Q: What does HSE06 give for trigonal Ge6SSe3Te2 [P3m1] (+1% biaxial strain parallel to (0001))?
A: The me* is 0.25 m0.

Q: What does PBEsol+D3 give for tetragonal AlLi3La2Ge4 [P-4m2]?
A: The calculated electronic band gap is 0.0 eV.

Q: What does SOGGA give for hexagonal Os6BSi2 [P-62m]?
A: The volume per atom is 13 Å^3/atom.

Q: What does r²SCAN give for monoclinic MoAl [C2/m]?
A: The elastic Debye temperature θD is 458.9 K.

Q: What does r²SCAN give for orthorhombic Ga4NAs3 [Pmm2]?
A: The N(E) within ~0.2 eV of EF is 0.019 states/eV per atom.

Q: What does PBEsol give for AgCNSe [Pnnm] (+2.4% biaxial strain in the (010) plane, other dimensions held)?
A: The me* is 0.43 m0.

Task: estimate the revTPSS result for tetragonal Pd4La2GeSb3 [P-4m2].
Answer: calculated electronic band gap 0.0 eV

Q: What does GW (G0W0@r2SCAN) give for tetragonal CdPb4S3Se2 [I4/mmm] (under uniaxial strain of +2.4% in the [001] direction, other dimensions fixed)?
A: The calculated electronic band gap is 0.9 eV.

Q: What does PET-OMat-S (machine-learned potential) give for tetragonal Ni3Co2 [I4/mmm]?
A: The volume per atom is 11 Å^3/atom.

Task: estimate the HSE06 result for NpSi2 [C2/c] (+1.5% biaxial strain in the (001) plane) (remark: doubtful: the result may have an error that comes from the set-up or the analysis).
Answer: largest on-site spin moment 3.604 μB

Q: What does LDA give for fcc krypton (remark: doubtful)?
A: The hole effective mass (harmonic mean over directions) is 1.903 m0.

Task: estimate the v2-sregTM result for cubic Ni6Sc2B [Fm-3m].
Answer: calculated electronic band gap 0.0 eV

Task: estimate the optB86b-vdW result for rhombohedral AuPd3Mg4 [R-3m] (remark: doubtful: it includes the strain energy of another functional's geometry).
Answer: ΔHf -0.7 eV atom⁻¹

Q: What does r²SCAN give for LuNbCo4 [F-43m]?
A: The N(E) within ~0.2 eV of EF is 1.239 states/eV per atom.

Task: estimate the PBE0 result for ScAg2BiS4 [P2/m].
Answer: E_onset (α = 10 μm⁻¹) 3.378 eV, spectral reflectance at 589 nm 27.58 %, refractive index n (λ = 589 nm) 3.212, extinction coefficient k at 589 nm 0.000, refractive index n (λ = 193 nm) 1.684 and extinction coefficient k at 193 nm 2.604

Task: estimate the r²SCAN result for rhombohedral Cu4CdMg2O7 [R3m].
Answer: mass per unit volume 5.211 g/cm³, mean nearest-neighbor separation 1.964 Å, a 3.230 Å, lattice constant c 55.79 Å and Cu-site bond length averaged over the 4 nearest neighbours 1.951 Å

Q: What does HSE06+D3 give for carbon dioxide phase I?
A: The a is 5.677 Å, the mass per unit volume is 1.597 g/cm³, the mean nearest-neighbor separation is 1.162 Å, the minimum distance from C to its nearest neighbors is 1.162 Å and the maximum first-shell bond length around carbon is 1.162 Å.
Experimentally, CO2 (Pa-3) has a = 5.62 Å and a density of 1.563 g/cm³ (solid, dry ice).

Task: estimate the HSE06 result for monoclinic Tl3Na2RbI6 [C2/m].
Answer: volume per atom 42 Å^3/atom

Q: What does PBEsol give for orthorhombic GaRu2La [Cmcm]?
A: The calculated electronic band gap is 0.0 eV.

Task: estimate the r²SCAN result for L12 triiron aluminide.
Answer: N(E) within ~0.2 eV of EF 0.392 states/eV per atom, mean Fermi velocity ⟨vF⟩ 3.627 10⁵ m/s, spin polarisation in the vicinity of the Fermi level -42.32 %, arithmetic mean of the Voigt and Reuss shear moduli 43.52 GPa, E_VRH 120.4 GPa and C11 173.2 GPa
Measurements on Fe3Al (DO3, Fm-3m) find a Young's modulus of 140 GPa (nominal Fe3Al, alloy listed with about 2.5 wt% Cr and 1 wt% Nb).

Task: estimate the TPSS result for orthorhombic ZnHgMgTe3 [Imm2] (+3.6% [010]/[001] shear strain).
Answer: hole effective mass (harmonic mean over directions) 0.214 m0

Task: estimate the GFN1-xTB (tight binding) result for AlB4N5 [I-4] (+3% uniaxial strain along [001], other dimensions held).
Answer: hole effective mass (harmonic mean over directions) 0.906 m0, total energy per atom referenced to zero strain 10.01 meV/atom and σ (uniaxial, tension positive) 15.23 GPa

Task: estimate the rev-vdW-DF2 result for Al4TeSe2S [P3m1].
Answer: volume per atom 26 Å^3/atom

Task: estimate the PBEsol result for tetragonal ordered Mg0.4Zn0.6S0.8Se0.2 [I-4m2] (remark: doubtful).
Answer: hole effective mass (harmonic mean over directions) 0.464 m0